First-principles data

We ran LDA on SnPS3 in R-3, No. 148 (remark: without LO-TO splitting) and found that its maximum zone-center phonon frequency (no LO-TO splitting) is 553 cm-1. We ran r2SCAN on Pd3Zn in Pm-3m, No. 221 ((001) plane strained biaxially by +1.5%, remaining dimensions unchanged) and found that its N(E) within ~0.2 eV of EF is 1.023 states/eV per atom, its ⟨vF⟩ is 3.607 10⁵ m/s, its ΔE vs. the undeformed cell is 6.861 meV per atom and its ⟨σ∥⟩ (tension positive) is 4.747 GPa. When MgGa2Se4 in P-42m is calculated with r2SCAN, the E_f is -0.92 eV per atom. We ran HSEsol on Mg2La2Pd in I4/mmm, No. 139 (+1.5% biaxial strain parallel to (001)) and found that its lowest zone-center optical phonon frequency (negative if imaginary) is 51.37 cm-1.